{"compound": "monoclinic Bi2Sb4Se3Te6", "space_group": "Cm, no. 8", "system": "sheet, 2L", "method": "r2SCAN+D3(BJ)", "directionally averaged hole effective mass (harmonic mean) [m_e]": 0.459}
{"compound": "orthorhombic Zn6Te5Se", "space_group": "I222, no. 23", "method": "r2SCAN", "directionally averaged hole effective mass (harmonic mean) [m_e]": 0.336, "50th-percentile optical transition energy [eV]": 4.008, "mixing enthalpy with respect to P6422 ZnTe and P6422 ZnSe [meV/atom]": 10.09}
{"compound": "Rb2CdCl2Br2", "space_group": "I4/mmm", "method": "PBEsol", "remark": "doubtful", "directionally averaged hole effective mass (harmonic mean) [m_e]": 1.802}
{"compound": "tetragonal Cs2SnCl4Br2", "space_group": "I4/mmm, no. 139", "method": "r2SCAN+SOC", "directionally averaged hole effective mass (harmonic mean) [m_e]": 1.714}
{"compound": "monoclinic CsIBr", "space_group": "Cm, no. 8", "method": "r2SCAN", "remark": "doubtful", "directionally averaged hole effective mass (harmonic mean) [m_e]": 0.887}
{"compound": "SrO4Cl2", "space_group": "Ccce", "method": "rev-vdW-DF2", "remark": "doubtful", "directionally averaged hole effective mass (harmonic mean) [m_e]": 2.516}
{"compound": "InBiS", "space_group": "C2/m", "system": "sheet, 2 layers", "method": "r2SCAN+D3(BJ)", "directionally averaged hole effective mass (harmonic mean) [m_e]": 0.172}
{"compound": "orthorhombic HfSi3O8", "space_group": "Immm, no. 71", "method": "r2SCAN+rVV10", "directionally averaged hole effective mass (harmonic mean) [m_e]": 1.546}
{"compound": "GaB4As4Sb", "space_group": "I-4", "method": "HSE06", "directionally averaged hole effective mass (harmonic mean) [m_e]": 0.260}
{"compound": "monoclinic Be4Hg2Zn2Te5Se3", "space_group": "Cm, no. 8", "method": "PBEsol", "directionally averaged hole effective mass (harmonic mean) [m_e]": 0.242, "mixing enthalpy with respect to P3m1 Be2HgZnTe4 and P3m1 Be2HgZnSe4 [meV/atom]": 15.78}
{"compound": "orthorhombic mercuric selenide", "space_group": "Pnma, no. 62", "system": "sheet, 1L", "method": "rVV10", "directionally averaged hole effective mass (harmonic mean) [m_e]": 0.309}
{"compound": "hexagonal InGaS2", "space_group": "P6_3mc, no. 186", "system": "sheet, 2L", "method": "r2SCAN+D4", "remark": "doubtful", "directionally averaged hole effective mass (harmonic mean) [m_e]": 4.145}
{"compound": "monoclinic CsRbH2Br2Cl2", "space_group": "C2, no. 5", "method": "PBEsol", "remark": "doubtful", "directionally averaged hole effective mass (harmonic mean) [m_e]": 1.349}
{"compound": "K2LiAlP2", "space_group": "Ibam", "method": "WC", "directionally averaged hole effective mass (harmonic mean) [m_e]": 1.947}
{"compound": "triclinic NbSeSI2", "space_group": "P-1, no. 2", "method": "mTASK", "directionally averaged hole effective mass (harmonic mean) [m_e]": 1.672}
{"compound": "tetragonal Ti4Pt4AlInSb2", "space_group": "I-4, no. 82", "method": "revTPSS", "directionally averaged hole effective mass (harmonic mean) [m_e]": 0.883}
{"compound": "monoclinic IrPS3Se", "space_group": "C2/m, no. 12", "method": "rVV10", "directionally averaged hole effective mass (harmonic mean) [m_e]": 0.976, "Hill-averaged shear modulus GH [GPa]": 19.34, "Young's modulus (Voigt–Reuss–Hill average) [GPa]": 49.91, "Poisson's ratio (Voigt–Reuss–Hill average)": 0.290}
{"compound": "YTaO4", "space_group": "I41/amd", "method": "r2SCAN", "remark": "doubtful", "directionally averaged hole effective mass (harmonic mean) [m_e]": 4.996}
{"compound": "monoclinic SrAgBiSe3", "space_group": "P2_1/m, no. 11", "method": "rev-vdW-DF2", "remark": "doubtful", "directionally averaged hole effective mass (harmonic mean) [m_e]": 1.139}
{"compound": "Cr2Ga2SeS5", "space_group": "Cm", "method": "r2SCAN+rVV10", "directionally averaged hole effective mass (harmonic mean) [m_e]": 1.688, "highest spin moment of any atom [Bohr magnetons]": 3.069, "mixing enthalpy with respect to Cmc21 CrGaSe3 and Cmc21 CrGaS3 [meV/atom]": 4.947}
{"compound": "InSnCrF6", "space_group": "P3", "method": "vdW-DF", "remark": "doubtful", "directionally averaged hole effective mass (harmonic mean) [m_e]": 6.240}
{"compound": "rhombohedral US2Cl2", "space_group": "R-3m, no. 166", "method": "HSE06+D3(BJ)", "directionally averaged hole effective mass (harmonic mean) [m_e]": 1.540}
{"compound": "orthorhombic Ga3Al2P4Sb", "space_group": "Imm2, no. 44", "method": "PBEsol", "remark": "doubtful", "directionally averaged hole effective mass (harmonic mean) [m_e]": 0.371}
{"compound": "monoclinic AuBO2", "space_group": "C2/c, no. 15", "method": "PBEsol+D3(BJ)", "directionally averaged hole effective mass (harmonic mean) [m_e]": 1.710}
{"compound": "trigonal GaSiO3", "space_group": "P-31m, no. 162", "method": "r2SCAN", "directionally averaged hole effective mass (harmonic mean) [m_e]": 1.120}
{"compound": "monoclinic Li2Al2Se3S", "space_group": "C2, no. 5", "method": "PBEsol", "directionally averaged hole effective mass (harmonic mean) [m_e]": 0.596, "mixing enthalpy with respect to I-42d LiAlS2 and I-42d LiAlSe2 [meV/atom]": 2.696}
{"compound": "Mg4ZrTiO8", "space_group": "P-1", "method": "PBEsol", "directionally averaged hole effective mass (harmonic mean) [m_e]": 0.893, "mixing enthalpy with respect to C2/m Mg2ZrO4 and C2/m Mg2TiO4 [meV/atom]": 7.439}
{"compound": "trigonal CsRb2Na15As6", "space_group": "P31m, no. 157", "method": "r2SCAN+rVV10", "remark": "doubtful: the gap is so narrow that the bands may be inverted", "directionally averaged hole effective mass (harmonic mean) [m_e]": 0.898}
{"compound": "triclinic HfZr2S5Te", "space_group": "P1, no. 1", "method": "r2SCAN+D3(BJ)", "directionally averaged hole effective mass (harmonic mean) [m_e]": 0.470, "mixing enthalpy with respect to R3 Hf3S5Te and R3 Zr3S5Te [meV/atom]": 0.342}
{"compound": "trigonal TlCdSbCl6", "space_group": "P312, no. 149", "method": "TASK", "directionally averaged hole effective mass (harmonic mean) [m_e]": 1.840}
{"compound": "orthorhombic MgPb2Sn2Se5", "space_group": "Imm2, no. 44", "method": "LAK", "directionally averaged hole effective mass (harmonic mean) [m_e]": 0.208}
{"compound": "wurtzite aluminum arsenide", "space_group": "P6_3mc, no. 186", "method": "HSE06", "directionally averaged hole effective mass (harmonic mean) [m_e]": 0.318, "Hill-averaged shear modulus GH [GPa]": 43.06, "Young's modulus (Voigt–Reuss–Hill average) [GPa]": 108.6, "single-crystal elastic constant C11 [GPa]": 138.8, "single-crystal elastic constant C12 [GPa]": 50.89, "single-crystal elastic constant C13 [GPa]": 36.06, "observed": "AlAs (F-43m): shear modulus 42.4 GPa, Young's modulus 116 GPa"}